First-principles data

Task: estimate the r²SCAN+rVV10 result for polar orthorhombic (Pca21) ZrO2 with Ca on 6.25% of the cation sites and compensating vacancies on 3.12% of the O sites ((001) film at +2% biaxial strain, one quasi-random Zr30Ca2O62 cell) (remark: the polar phase is strongly distorted).
Answer: ECN(Ca) 6.7, mean bond length around Ca 2.386 Å, ECN(Zr) 6.4, mean bond length around Zr 2.153 Å, ECN(O) 3.3 and mean bond length around O 2.160 Å

Q: What does r²SCAN+rVV10 give for polar orthorhombic (Pca21) Hf0.5Zr0.5O2 with Ca on 6.25% of the cation sites and compensating vacancies on 3.12% of the O sites (clamped to the polar phase's (111) plane at +2% biaxial strain, in its own lowest orientation, one quasi-random Hf15Zr15Ca2O62 cell)?
A: The ECN(Ca) is 5.9, the mean bond length around Ca is 2.327 Å, the ECN(Hf) is 6.5, the mean bond length around Hf is 2.133 Å, the ECN(Zr) is 6.4 and the mean bond length around Zr is 2.146 Å.